* trigonal Hf$_2$ZrS$_4$Te$_2$ (space group P3m1, No. 156), neutral Hf on the Zr site, 36-atom supercell, elemental reference states: r2SCAN+D3(BJ) formation energy 0.1 eV
* Ga8P3As5 (space group R3m), neutral As vacancy (site 3 of 5), 48-atom cell, from the pure elements: GAM (remark: doubtful: it includes the strain energy of another functional's geometry) formation energy 2.5 eV
* orthorhombic Au$_2$AgIn$_2$ (space group Pmmn, No. 59), neutral Au monovacancy (next to 2 Ag and 6 In), supercell of 30 atoms: GGA-PBEsol density of states within about 0.4 eV of the Fermi level 0.344 states/eV per atom
* triclinic Fe$_3$Co$_3$Ni (space group P1, No. 1): GGA-PBEsol density of states within about 0.4 eV of the Fermi level 0.994 states/eV per atom, spin polarisation near the Fermi level -53.69 %, largest spin moment on one atom 2.615 μB
* TiCoSi (space group C2/m): r²SCAN volume 14 Å³/atom
* Fe3Co3Pt (space group I4mm): r²SCAN (remark: doubtful: the cells may differ in a second way, such as a distortion that only some of them made, so their differences needn't come from the stated change) mean distance from Pt to its 12 nearest neighbours 2.709 Å
* triclinic CaPt$_5$Sb (space group P$\bar{1}$, No. 2), Sn atom occupying a Sb lattice site, site fraction 1/6: r²SCAN (remark: doubtful: the cells may differ in a second way, such as a distortion that only some of them made, so their differences needn't come from the stated change) density of states within about 0.4 eV of the Fermi level 0.595 states/eV per atom
* orthorhombic Mn$_3$Fe$_4$Co$_2$Ni (space group Pmmm, No. 47), (110) facet, 4.0 Å slab: PBEsol+DMFT largest lasting moment of a d shell in the paramagnet 3.718 μB, largest instantaneous moment of a d shell 3.833 μB
* AgInSeTe (space group R3m), (11-20) surface, 6.7 Å film: BEEF-vdW (remark: doubtful: it includes the strain energy of another functional's geometry) surface energy 0.2 J/m2
* SiS$_2$, (010) surface slab, roughly 12 angstroms thick: HISS calculated smallest direct gap 4.088 eV
* trigonal CsYCdBr$_6$ (space group P312, No. 149), neutral interstitial Cs, 27-atom supercell, elemental reference states: HSE (remark: doubtful: it includes the strain energy of another functional's geometry) formation energy -0.8 eV
* MgCd4S5 (space group R3m), (11-20) surface, 6.2 Å film: HSE surface energy 0.5 J/m2
* alpha-MgCl$_2$, 2D form, 1-layer-thick film: LDA hole mass (harmonic mean over directions) 0.929 m_e
* rhombohedral CsCaI$_3$ (space group R$\bar{3}$c, No. 167), (10$\bar{1}$0) facet, 10.0 Å slab: PBEsol+D3 electron affinity 1.9 eV
* Zr4TaS10 (space group C2/m), sheet, 1 layer: LDA density of states within about 0.2 eV of the Fermi level 0.310 states/eV per atom
* triclinic Ga$_8$N$_3$P$_3$Sb$_2$ (space group P1, No. 1), O atom occupying a N lattice site (site 3 of 3), site fraction 1/6: r2SCAN+SOC density of states within about 0.4 eV of the Fermi level 0.101 states/eV per atom
* rhombohedral Li$_2$BaMg$_2$Si$_2$ (space group R$\bar{3}$m, No. 166), (10$\bar{1}$0) facet, 5.2 Å slab: rMS-RPBEl (remark: doubtful: it includes the strain energy of another functional's geometry) surface energy 0.9 J/m2
* rhombohedral Rb$_3$Na$_2$AuSb$_2$ (space group R$\bar{3}$m, No. 166): GGA-PBEsol elastic Debye temperature 157.6 K
* monoclinic InAl$_4$P$_5$ (space group Cm, No. 8), Mg atom occupying an In lattice site, site fraction 1/5: r²SCAN substitution energy 0.5 eV
* rhombohedral Li$_2$MgCoF$_6$ (space group R3, No. 146), Pb atom occupying a Li lattice site (6-fold site), site fraction 1/8: r2SCAN+rVV10 substitution energy 4.9 eV
* tetragonal Nb$_4$Mn$_5$Al (space group P4/mmm, No. 123), (110) facet, 6.4 Å slab: HSE (remark: doubtful: it includes the strain energy of another functional's geometry) surface energy 1.3 J/m2
* monoclinic In$_4$AlP$_2$Sb$_3$ (space group C2, No. 5), (100) facet, 14.6 Å slab: PBEsol+D3 ionization energy 4.2 eV
* Y3ScO6 (space group R-3), As substituting for Sc (site 1 of 2), 1 in 4: r²SCAN substitution energy 8.1 eV
* NiAs-type BaO (space group P6$_3$/mmc, No. 194), Rb atom occupying a Ba lattice site, site fraction 1/18: GGA-PBEsol substitution energy 3.6 eV